Computed values

At the HSE06 on r²SCAN geometries level, an O atom (bonded to 2 Ga; to 2 Ga and 1 Zn without the defect; 2.67 Å from the defect) at interstitial H (charge -1; as H on metal; nearest metals Ga at 1.6 Å, Zn at 1.7 Å, Ga at 2.5 Å, Ga at 3.0 Å and In at 3.0 Å) in non-crystalline In–Ga–Zn oxide with [In]:[Ga]:[Zn] = 2:3:1 (remark: such values missed their lab check; a learned potential made the glass; usually not the lowest form at this charge; includes a lasting rearrangement of the glass) shows a C_Q(¹⁷O) of 4.79 MHz. According to transition-state theory with Eckart tunneling on PW6B95-D3(BJ)//ωB97X-D3(BJ), the gas-phase formation of Rh(NH2NH)(CO)2 and CH3CHCH2 from Rh(CH2CHCH2)(CO)2 and N2H4 by protonolysis (remark: the same calculation in ωB97M-V missed its lab check on rates) has a log₁₀ of the second-order rate constant (cm³ molecule⁻¹ s⁻¹) in the infinite-pressure limit at 100 °C of -25.2, a log₁₀ of the second-order rate constant (cm³ molecule⁻¹ s⁻¹) in the infinite-pressure limit at 200 °C of -23.0, a log₁₀ of the second-order rate constant (cm³ molecule⁻¹ s⁻¹) in the infinite-pressure limit at 300 °C of -21.5 and a log₁₀ of the second-order rate constant (cm³ molecule⁻¹ s⁻¹) in the infinite-pressure limit at 400 °C of -20.4. According to RPBE ΔSCF on r²SCAN+rVV10 geometries, a surface O atom (bonded to 3 Mo, and to Ru of the adsorbate; 0.1 Å above the adsorbate-free surface's top heavy atom) beside reacted (benzene)(1,3-cyclohexadiene)ruthenium (split into C6H8Ru (on Mo and O) and C6H6 (with no bond to the surface)) on Mo(110), with half a layer of O in threefold hollows (2×1) (coverage 0.89 per nm²) (remark: its lab check passed, but had no case like this; other products may be lower) has an EB(O 1s) (EF = 0, calibrated to one experimental line) of 530.66 eV. According to PBEsol on r²SCAN+rVV10 geometries, a freestanding HfO2 membrane with (100) faces and 8 cation layers, derived from the tetragonal P42/nmc polymorph (indexed on a 3.6 × 3.6 × 5.2 Å cell, at -3% biaxial strain, bare) (remark: not checked against measurements) has an energy of the corresponding bulk at the same strain with respect to unstrained monoclinic (P21/c) bulk of 196.1 meV per cation. According to transition-state theory with Eckart tunneling on ωB97M-V//ωB97X-D3(BJ), the gas-phase reaction HfCpCl3 + HOSiH2OSiH2OH → Hf(OSiH2OSiH2OH)CpCl2 + HCl (second reactant: a molecular model of a pair of neighbouring silanols; surface modeled: silica) (remark: not checked against measurements; a proton relay through the neighboring OH wasn't searched, and can be far lower; another of the model's groups binds in the highest saddle, which may lie too low; overstated, as the saddle lies below the reactants) has a log₁₀ of the second-order rate constant (cm³ molecule⁻¹ s⁻¹) in the infinite-pressure limit at 100 °C of -13.1, a log₁₀ of the second-order rate constant (cm³ molecule⁻¹ s⁻¹) in the infinite-pressure limit at 200 °C of -14.1, a log₁₀ of the second-order rate constant (cm³ molecule⁻¹ s⁻¹) in the infinite-pressure limit at 300 °C of -14.7 and a log₁₀ of the second-order rate constant (cm³ molecule⁻¹ s⁻¹) in the infinite-pressure limit at 400 °C of -15.1. At the r²SCAN-D4//PBE0-D3(BJ) level, the gas-phase reaction Zr(NMe2)4 + H2O → Zr(NMe2)3(OH) + HNMe2 (remark: not checked against measurements; the reactants first form a complex; the barrier from the reactants' complex may be much higher) shows a single-step enthalpy barrier at 298 K from separated reactants of -34.9 kJ/mol. At the r²SCAN+rVV10 level, wz-AlN:Li,Si with 12.5% Li and 25% Si as percentages of all cation sites (stress-free, one quasi-random Al30Si12Li6N48 cell, single domain) (remark: not checked against measurements) shows a piezoelectric stress constant e33 of 1.48 C/m², a piezoelectric stress constant e31 of -0.50 C/m², a piezoelectric stress constant e15 of -0.26 C/m² and an effective thin-film piezoelectric coefficient e31,f of -0.91 C/m². At the rev-vdW-DF2 level, the decomposition step of surface-bound cyclic C(CO)CHCHCHCH to cyclic C(C)CHCHCHCH plus adsorbed O on Rh(211) (remark: not checked against measurements) shows a reaction energy with each species adsorbed separately of -0.15 eV. According to DFT-HSE06, a substitutional zinc impurity at the silicon site (Zn_Si) in sinoite (Si2ON2) has a luminescence band width at 300 K for capture of an electron by the defect with charge -1 of 0.76 eV. According to DFT-r2SCAN, an O atom (bonded to 1 In, 2 Ga and 1 Zn; 2.46 Å from the defect) at interstitial H (charge -1; as H on metal; nearest metals Ga at 1.6 Å, Zn at 2.0 Å, Ga at 2.6 Å, Zn at 3.1 Å and In at 3.2 Å) in low-density a-InGaZnO4 (ρ = 5.53 g/cm³) (remark: such values missed their lab check; a learned potential made the glass; usually not the lowest form at this charge) has a C_Q(¹⁷O) of -1.83 MHz and a quadrupolar asymmetry parameter ηQ of 0.59. At the ωB97X-D3(BJ) level, the gas-phase reaction NH3 + SiCl(OSiH3)3 → HCl + Si(NH2)(OSiH3)3 (second reactant: a molecular model of a chloride; surface modeled: silica) shows a H-Cl distance (new bond, first product) of 1.28 Å, a first-product Mayer bond order for the newly created H–Cl bond of 0.99, a r(Si–N) for the bond formed in the second product of 1.70 Å, a Mayer bond order of the new Si-N bond in the second product of 1.31 and a Hirshfeld charge of the reaction-site Si atom in the second product of 0.58 e. At the DFT-HSE06 level, a substitutional boron impurity at the antimony site (B_Sb) in cubic AlSb shows a dNN(B–Al) at q = -2 of 2.13 Å and a displacement of B from the lattice site in charge state -2 of 0.03 Å. At the CCSD(T)//ωB97X-D3(BJ) level, dissociative electron capture by gaseous Rh(CO)2(NO) to form the Rh(CO)2⁻ anion and neutral NO (remark: not checked against measurements; some of this molecule's thresholds have a large triples correction) shows a thermodynamic threshold energy at 0 K of -0.13 eV. At the scalar-relativistic LDA level, an isolated pair of neutral Na and Bi atoms (lowest electronic state found, relative to the separate atoms) (remark: not checked against measurements; lacks spin-orbit coupling, which matters here) shows an interatomic potential at 2.6 Å of -1.360 eV. At the B3LYP-D4/C-PCM level, the first intermediate in the aqueous cleavage of the Si-O bond of Si(OH)2F-OSi(OH)3 (a cluster model of SiO2) by H2O2 (keeping its O-O bond) (3 further explicit waters, etchant at 1 mol/L, associative path; at this point: adduct) shows a Si–O distance to the leaving group of 1.662 Å. At the r²SCAN+rVV10 level, coherently strained Rh on Ti(0001) (3 monolayers) (remark: the slab's magnetism may be an artefact) shows a vacuum level relative to the Fermi level of 4.64 eV, a minimum first-layer–substrate Ti distance of 2.54 Å, an absolute Hirshfeld spin moment per atom of the top layer of 1.49 μ_B and a d-band center of the topmost atomic layer (EF = 0) of -1.69 eV. At the CCSD(T)//PBE0-D3(BJ) level, the gas-phase reaction POCl3 + HF → POFCl2 + HCl (remark: not checked against measurements; the barrier from the reactants' complex may be much higher) shows a single-step enthalpy barrier at 298 K from separated reactants of 209.1 kJ/mol. According to PBE0-D3(BJ) on r²SCAN+rVV10 geometries, the reaction Si-CH3 + HBr → Si-Br + CH4 of one molecule with one Si-CH3 bond in carbon-doped oxide (SiCOH) with two CH3 for every three Si (amorphous Si27C18O45H54 model) (at one 1.83 Å bond picked as typical, with the attacked Si bonded to 3 O and 1 C, and the leaving C to 3 H and 1 Si at angles of 109°, 110° and 113° to the bond) (remark: the glass is a bond-switching model) has a calculated Γ-point band gap of the cell before the molecule is introduced of 7.88 eV, a calculated supercell band gap at Γ with the unreacted molecule nearby of 7.68 eV, a calculated Eg(Γ) at the transition state of 6.10 eV and a calculated product-state energy gap of the cell at the Gamma point of 7.87 eV. At the r²SCAN+rVV10 level, P42/nmc tetragonal ZrO2, Ba on 3.12% of cation sites, compensating O vacancies on 1.56% of O sites (clamped to the polar phase's (001) plane at 0% biaxial strain, in its own lowest orientation, one quasi-random Zr31BaO63 cell) shows a ρ of 6.027 g/cc and an effective polar phonon frequency of 193 cm⁻¹. At the DFT-PBEsol level, a substitutional indium impurity at the aluminum site (In_Al) in B2 AlNi (Pm-3m) (remark: not checked against measurements) shows a relaxation volume ΔV_rel of 6.9 Å3, a rate of change of formation energy with (001) in-plane biaxial tensile strain of -52 meV/% and a slope of defect formation energy vs. axial tensile strain, uniaxial stress in the [100] direction of -16 meV/%. According to PBE0-D3(BJ)//ωB97X-D3(BJ), dissociative electron capture by gaseous (COF)2 to give CFCFO⁻ and atomic oxygen (parent molecule: oxalyl fluoride) (remark: not checked against measurements) has a thermodynamic threshold energy at 0 K of 5.32 eV. At the rev-vdW-DF2 level, SiH3CH2CHCH2 adsorbed on Si-terminated NiSi2(111) (remark: this method missed its lab check) shows a binding energy to the surface (negative if bound) of -1.07 eV and a ΔEf (vs. CH4(g), SiH4(g), H2(g)) of 1.97 eV. At the r²SCAN-D4//ωB97X-D3(BJ) level, the gas-phase dissociative ionization e⁻ + SeH(SMe) → Se(SMe)⁺ + H + 2 e⁻ (remark: not checked against measurements) shows a thermodynamic threshold energy at 0 K of 11.14 eV. According to rev-vdW-DF2, TiF3 adsorbed on Al-terminated Al3Ti(110) has a shortest Ti(adsorbate)–Ti(surface) bond length of 2.58 Å, a d(Ti_ads–Al_surf), shortest of 2.81 Å, a d(F_ads–Al_surf), shortest of 1.85 Å and a longest intra-adsorbate Ti-F bond length of 2.04 Å. According to DFT-r2SCAN, wurtzite AlN with Mg on 16.7% of the cation sites and Ta on 8.33% of the cation sites ((0001) film at -3% biaxial strain, one quasi-random Al36Mg8Ta4N48 cell, single domain) (remark: not checked against measurements) has a piezoelectric stress constant e33 of 1.09 C/m², a piezoelectric stress constant e31 of -0.70 C/m², a piezoelectric stress constant e15 of -0.48 C/m² and an effective thin-film piezoelectric coefficient e31,f of -1.05 C/m². At the RPBE ΔSCF on r²SCAN+rVV10 geometries level, a C atom (bonded to H and 3 C) of gaseous pentamethylcyclopentadiene (C5Me5H) (isolated molecule) shows a C 1s BE (vs. E_vac, one-point calibration to experiment) of 290.16 eV and a C 1s CLS relative to C coordinated to 4 H in an isolated CH4 molecule of -0.68 eV. According to ωB97M-V/SMD//B3LYP-D4, the formation of Si(OH)3(NH2) and Si(OH)4 from NH3 and Si(OH)3(OSi(OH)3) in an aqueous medium (undissociated molecules at 1 mol/L in pure water, no explicit solvent) (remark: checked against only a few measurements) has a Gibbs free energy of reaction at 25 °C of 44.4 kJ/mol and a ΔE_elec of reaction of 54.8 kJ/mol. At the r²SCAN+rVV10 level, an N atom (bonded to 2 C and Hf; one of 3 alike) of intact adsorbed Hf(NEtMe)4 on amorphous SiO2 with 4.1 OH per nm² (coverage 0.69 per nm²) (remark: one small patch, and a learned potential made the glass; the surface is metastable, as it has a lower form; at best metastable, as a reacted form is lower) shows a shortest N–C bond length of 1.45 Å, a maximum bond distance r_max(N–C) of 1.46 Å, a N–Hf bond length of 2.03 Å and a height along the surface normal, measured from the adsorbate-free slab's topmost heavy atom of 1.8 Å. At the ωB97X-D3(BJ) level, gaseous SF4Cl⁺ (singlet, cation of: chlorotetrafluorosulfur) shows a shortest centre–ligand S–F bond distance of 1.510 Å, a longest S(center)–F(ligand) distance of 1.554 Å, a r(S-Cl) of 1.928 Å, a θ_min(Cl–S–F) of 91 °, a max. bond angle Cl-S-F of 122 ° and a θ_min(F–S–F) of 89 °. At the HSE06 on r²SCAN geometries level, an O atom (bonded to 3 In at 2.07 to 2.15 Å) in non-crystalline In–Ga–Zn oxide with [In]:[Ga]:[Zn] = 3:1:2 (defect-free, quenched sample 5) (remark: such values missed their lab check; a learned potential made the glass) shows a C_Q(¹⁷O) of 5.33 MHz. At the r²SCAN + T-matrix and Boltzmann transport level, a substitutional germanium impurity at the gallium site (Ge_Ga) in α-Ga2O3 (charge +1, no free-carrier scattering, 1e20 defects/cm³) (remark: this method missed its lab check on dopants that give free carriers; the defect's scattering is probably a little low) shows a κL (⊥ c, 300 K) of 15.8 W/(m K) and a c-axis lattice thermal conductivity κL at 300 K of 16.7 W/(m K). At the PBEsol ΔSCF on r²SCAN+rVV10 geometries level, an O atom (bonded to 2 H, and to Ir of the surface) of intact adsorbed H2O on (111) surface of iridium with 25% of its fcc hollows occupied by oxygen in a 2×2 superstructure (coverage 0.98 per nm²) (remark: not checked against measurements) shows a work-function-corrected O 1s binding energy shift vs. O with 2 bonded H neighbours in H2O vapour (Φ of the adsorbate-free surface added) of -0.75 eV.